According to r2SCAN meta-GGA, SrCa2Pt7B2 (R-3m) has a strontium electric field gradient (Vzz) of 9.77 ×10²¹ V/m², an asymmetry parameter η of the Sr EFG tensor of 0.00, a magnitude of e²qQ/h at the Sr site of 72.0 MHz, a highest nuclear quadrupole resonance frequency of strontium of 12.0 MHz, a calcium electric field gradient (Vzz) of -0.10 ×10²¹ V/m² and an asymmetry parameter η of the Ca EFG tensor of 0.00. At the r2SCAN meta-GGA level, HfRhAu2 (Pmmn) shows a hafnium electric field gradient (Vzz) of 9.64 ×10²¹ V/m², an asymmetry parameter η of the Hf EFG tensor of 0.75, a magnitude of e²qQ/h at the Hf site of 786 MHz, a highest nuclear quadrupole resonance frequency of hafnium of 158 MHz, a rhodium electric field gradient (Vzz) of 14.0 ×10²¹ V/m² and an asymmetry parameter η of the Rh EFG tensor of 0.38. According to r2SCAN meta-GGA, Hf4PdAg (P4/mmm) has a palladium electric field gradient (Vzz) of -6.84 ×10²¹ V/m², an asymmetry parameter η of the Pd EFG tensor of 0.00, a magnitude of e²qQ/h at the Pd site of 109 MHz, a highest nuclear quadrupole resonance frequency of palladium of 32.7 MHz, a silver electric field gradient (Vzz) of -7.03 ×10²¹ V/m² and an asymmetry parameter η of the Ag EFG tensor of 0.00. According to r2SCAN meta-GGA, YWN2 (Pnma) has an yttrium electric field gradient (Vzz) of 2.48 ×10²¹ V/m², an asymmetry parameter η of the Y EFG tensor of 0.79, a tungsten electric field gradient (Vzz) of -15.9 ×10²¹ V/m² and an asymmetry parameter η of the W EFG tensor of 0.57. At the r2SCAN meta-GGA level, Sr2YRuO6 (P21/c) shows a strontium electric field gradient (Vzz) of -4.33 ×10²¹ V/m², an asymmetry parameter η of the Sr EFG tensor of 0.46, a magnitude of e²qQ/h at the Sr site of 31.9 MHz, a highest nuclear quadrupole resonance frequency of strontium of 5.23 MHz, an yttrium electric field gradient (Vzz) of 0.93 ×10²¹ V/m² and an asymmetry parameter η of the Y EFG tensor of 0.52. At the r2SCAN+rVV10 level, C14H15BrO4S (P-1) shows a sulfur electric field gradient (Vzz) of -20.0 ×10²¹ V/m², an asymmetry parameter η of the S EFG tensor of 0.23, a magnitude of e²qQ/h at the S site of 33.6 MHz, a highest nuclear quadrupole resonance frequency of sulfur of 16.9 MHz, a bromine electric field gradient (Vzz) of 73.2 ×10²¹ V/m² and an asymmetry parameter η of the Br EFG tensor of 0.07. According to r2SCAN meta-GGA, SrTbAl3O7 (Cmm2) has a strontium electric field gradient (Vzz) of -7.47 ×10²¹ V/m², an asymmetry parameter η of the Sr EFG tensor of 0.53, a magnitude of e²qQ/h at the Sr site of 55.1 MHz and a highest nuclear quadrupole resonance frequency of strontium of 8.97 MHz. At the r2SCAN meta-GGA level, Pd6CuAg2 (Fmmm) shows a copper electric field gradient (Vzz) of -0.48 ×10²¹ V/m², an asymmetry parameter η of the Cu EFG tensor of 0.31, a magnitude of e²qQ/h at the Cu site of 2.56 MHz, a highest nuclear quadrupole resonance frequency of copper of 1.30 MHz, a silver electric field gradient (Vzz) of -2.03 ×10²¹ V/m² and an asymmetry parameter η of the Ag EFG tensor of 0.11.